Computed values

We ran ωB97M-V/SMD//B3LYP-D4 with 12 explicit outer waters on the aqueous protolytic equilibrium [Al(NO3)(H2O)5]²⁺ ⇄ [Al(NO3)(OH)(H2O)4]⁺ + H⁺ (ligand, in any protonation state: nitrate) (remark: this method missed its lab check; the method's mean absolute error on like measurements is 1.6 log units) and found that its acid ionization constant (pK_a) at 25 °C is 4.5 and its standard Gibbs energy of reaction (ΔrG°) at 25 °C is 25.9 kJ mol⁻¹. When the aqueous equilibrium [WO2Cl2(H2O)2] ⇌ [WO2Cl2(OH)(H2O)]⁻ + H⁺ is calculated with ωB97M-V/SMD//B3LYP-D4 with 12 explicit outer waters plus a DLPNO-CCSD(T) correction found without them (remark: the same calculation in ωB97M-V/SMD missed its lab check; the method's mean absolute error on like measurements is 1.9 log units), the acid ionization constant (pK_a) at 25 °C is -0.4. When the aqueous-phase deprotonation [Co(NH3)4(H2O)2]³⁺ → [Co(NH3)4(OH)(H2O)]²⁺ + H⁺ is calculated with r2SCAN-D4/SMD//B3LYP-D4 with 12 explicit outer waters (remark: the same calculation in ωB97M-V/SMD missed its lab check; the method's mean absolute error on like measurements is 2.6 log units), the acid ionization constant (pK_a) at 25 °C is 2.6. When the aqueous-phase deprotonation [Ru(NH3)5(H2O)]³⁺ → [Ru(NH3)5(OH)]²⁺ + H⁺ is calculated with r2SCAN-D4/SMD//B3LYP-D4 with no outer waters and a literature proton hydration energy (remark: the same calculation in ωB97M-V/SMD missed its lab check; the method's mean absolute error on like measurements is 4.0 log units), the acid ionization constant (pK_a) at 25 °C is -1.3. When the aqueous equilibrium [Cd(C3H4N2)(H2O)5]²⁺ ⇌ [Cd(C3H3N2)(H2O)5]⁺ + H⁺ (ligand, in any protonation state: pyrazole) is calculated with ωB97M-V/SMD//B3LYP-D4 with 12 explicit outer waters (remark: this method missed its lab check; the method's mean absolute error on like measurements is 1.6 log units), the acid ionization constant (pK_a) at 25 °C is 10.1 and the standard Gibbs energy of reaction (ΔrG°) at 25 °C is 57.7 kJ mol⁻¹. When the dissociation of [Hg(NH3)(H2O)5]²⁺ into [Hg(NH3)(OH)(H2O)2]⁺, H⁺ and 2 H2O in water is calculated with r2SCAN-D4/SMD//B3LYP-D4 with no outer waters and a literature proton hydration energy (remark: the same calculation in ωB97M-V/SMD missed its lab check; the method's mean absolute error on like measurements is 4.0 log units), the acid ionization constant (pK_a) at 25 °C is -3.9. We ran PBE0-D3(BJ)/SMD//B3LYP-D4 with 12 explicit outer waters on the aqueous protolytic equilibrium [Ce(HSO4)(H2O)7]²⁺ ⇄ [Ce(SO4)(H2O)7]⁺ + H⁺ (ligand, in any protonation state: sulfate) (remark: the same calculation in ωB97M-V/SMD missed its lab check; the method's mean absolute error on like measurements is 2.2 log units) and found that its acid ionization constant (pK_a) at 25 °C is -2.1. When the aqueous equilibrium [Cu(C5H7O2)(H2O)] ⇌ [Cu(C5H7O2)(OH)]⁻ + H⁺ (ligand, in any protonation state: acetylacetonate) is calculated with PBE0-D3(BJ)/SMD//B3LYP-D4 with no outer waters and a literature proton hydration energy (remark: the same calculation in ωB97M-V/SMD missed its lab check; the method's mean absolute error on like measurements is 4.1 log units), the acid ionization constant (pK_a) at 25 °C is 13.6. We ran LC-ωPBE-D3(BJ)/SMD//B3LYP-D4 with no outer waters and a literature proton hydration energy on the reaction [Ni(C2H6O7P2)(H2O)4](aq) ⇌ [Ni(C2H5O7P2)(H2O)4]⁻(aq) + H⁺(aq) (ligand, in any protonation state: 1-hydroxyethane-1,1-diphosphonate) (remark: the same calculation in ωB97M-V/SMD missed its lab check; the method's mean absolute error on like measurements is 4.1 log units) and found that its acid ionization constant (pK_a) at 25 °C is 7.5. When the reaction [AsO2(OH)2]⁻(aq) ⇌ [AsO3(OH)]²⁻(aq) + H⁺(aq) is calculated with ωB97M-V/SMD//B3LYP-D4 with 12 explicit outer waters (remark: this method missed its lab check; the method's mean absolute error on like measurements is 1.6 log units), the acid ionization constant (pK_a) at 25 °C is 8.0 and the standard Gibbs energy of reaction (ΔrG°) at 25 °C is 45.6 kJ mol⁻¹. We ran ωB97M-V/SMD//B3LYP-D4 with 12 explicit outer waters on the ionization equilibrium [CdCl(H2O)5]⁺ ⇌ H⁺ + [CdCl(OH)(H2O)4] in aqueous media (remark: this method missed its lab check; the method's mean absolute error on like measurements is 1.6 log units) and found that its acid ionization constant (pK_a) at 25 °C is 12.2 and its standard Gibbs energy of reaction (ΔrG°) at 25 °C is 69.4 kJ mol⁻¹. When the aqueous equilibrium [Zn(H2O)6]²⁺ ⇌ [Zn(OH)(H2O)5]⁺ + H⁺ is calculated with r2SCAN-D4/SMD//B3LYP-D4 with 12 explicit outer waters (remark: the same calculation in ωB97M-V/SMD missed its lab check; the method's mean absolute error on like measurements is 2.6 log units), the acid ionization constant (pK_a) at 25 °C is 4.9. We ran PBE0-D3(BJ)/SMD//B3LYP-D4 with no outer waters and a literature proton hydration energy on the aqueous equilibrium C6H6O7²⁻ ⇌ C6H5O7³⁻ + H⁺ (ligand, in any protonation state: citrate) (remark: the same calculation in ωB97M-V/SMD missed its lab check; the method's mean absolute error on like measurements is 3.8 log units) and found that its acid ionization constant (pK_a) at 25 °C is 15.2. When the dissociation of aqueous [MoO2(OH)2(H2O)] into [MoO3(OH)]⁻, H⁺ and H2O is calculated with ωB97M-V/SMD//B3LYP-D4 with 12 explicit outer waters (remark: this method missed its lab check; the method's mean absolute error on like measurements is 1.6 log units), the acid ionization constant (pK_a) at 25 °C is -0.8 and the standard Gibbs energy of reaction (ΔrG°) at 25 °C is -4.6 kJ mol⁻¹. We ran PBE0-D3(BJ)/SMD//B3LYP-D4 with 12 explicit outer waters on the loss of H⁺ and 2 H2O from [Ba(HO2)(H2O)8]⁺ in water to give [Ba(HO2)(OH)(H2O)5] (ligand, in any protonation state: peroxide) (remark: the same calculation in ωB97M-V/SMD missed its lab check; the method's mean absolute error on like measurements is 2.2 log units) and found that its acid ionization constant (pK_a) at 25 °C is 16.1. We ran PBE0-D3(BJ)/SMD//B3LYP-D4 with no outer waters and a literature proton hydration energy on the aqueous equilibrium [MoO3(OH)]⁻ ⇌ [MoO4]²⁻ + H⁺ (remark: the same calculation in ωB97M-V/SMD missed its lab check; the method's mean absolute error on like measurements is 4.1 log units) and found that its acid ionization constant (pK_a) at 25 °C is 11.3. We ran r2SCAN-D4/SMD//B3LYP-D4 with 12 explicit outer waters on the aqueous equilibrium [Sb(H3SiO4)(OH)2(H2O)] ⇌ [Sb(H2SiO4)(OH)2(H2O)]⁻ + H⁺ (ligand, in any protonation state: silicate) (remark: the same calculation in ωB97M-V/SMD missed its lab check; the method's mean absolute error on like measurements is 2.6 log units) and found that its acid ionization constant (pK_a) at 25 °C is 5.5. We ran PBE0-D3(BJ)/SMD//B3LYP-D4 with no outer waters and a literature proton hydration energy on the aqueous equilibrium [Cu(C3H4N2)(H2O)2]⁺ ⇌ [Cu(C3H4N2)(OH)] + H2O + H⁺ (ligand, in any protonation state: imidazole) (remark: the same calculation in ωB97M-V/SMD missed its lab check; the method's mean absolute error on like measurements is 4.1 log units) and found that its acid ionization constant (pK_a) at 25 °C is 7.7. We ran ωB97M-V/SMD//B3LYP-D4 with no outer waters and a literature proton hydration energy on [FeCl2(H2O)4](aq) ⇌ [FeCl2(OH)(H2O)]⁻(aq) + 2 H2O + H⁺(aq) (remark: this method missed its lab check; the method's mean absolute error on like measurements is 4.1 log units) and found that its acid ionization constant (pK_a) at 25 °C is 6.3 and its standard Gibbs energy of reaction (ΔrG°) at 25 °C is 35.8 kJ mol⁻¹. When the aqueous equilibrium C4H4O5²⁻ ⇌ C4H3O5³⁻ + H⁺ (ligand, in any protonation state: L-malate) is calculated with r2SCAN-D4/SMD//B3LYP-D4 with 12 explicit outer waters (remark: the method's mean absolute error on like measurements is 2.0 log units), the acid ionization constant (pK_a) at 25 °C is 12.3. We ran r2SCAN-D4/SMD//B3LYP-D4 with no outer waters and a literature proton hydration energy on the reaction [NbF4(OH)(H2O)](aq) ⇌ [NbOF4(H2O)]⁻(aq) + H⁺(aq) (remark: the same calculation in ωB97M-V/SMD missed its lab check; the method's mean absolute error on like measurements is 4.0 log units) and found that its acid ionization constant (pK_a) at 25 °C is -5.0. We ran ωB97M-V/SMD//B3LYP-D4 with no outer waters and a literature proton hydration energy on the aqueous equilibrium [Ti(OH)4(H2O)2] ⇌ [TiO(OH)3]⁻ + 2 H2O + H⁺ (remark: this method missed its lab check; the method's mean absolute error on like measurements is 4.1 log units) and found that its acid ionization constant (pK_a) at 25 °C is 1.6 and its standard Gibbs energy of reaction (ΔrG°) at 25 °C is 9.2 kJ mol⁻¹. When the acid dissociation C4H8NO4⁺ ⇌ C4H7NO4 + H⁺ in water (ligand, in any protonation state: iminodiacetate) is calculated with ωB97M-V/C-PCM//B3LYP-D4 with no outer waters and a literature proton hydration energy (remark: the same calculation in ωB97M-V/SMD missed its lab check), the acid ionization constant (pK_a) at 25 °C is -0.3. We ran ωB97M-V/SMD//B3LYP-D4 with 12 explicit outer waters on the aqueous equilibrium [Si(C6H6O7)(OH)3]⁻ ⇌ [Si(C6H5O7)(OH)3]²⁻ + H⁺ (ligand, in any protonation state: citrate) (remark: this method missed its lab check; the method's mean absolute error on like measurements is 1.6 log units) and found that its acid ionization constant (pK_a) at 25 °C is 2.5 and its standard Gibbs energy of reaction (ΔrG°) at 25 °C is 14.4 kJ mol⁻¹.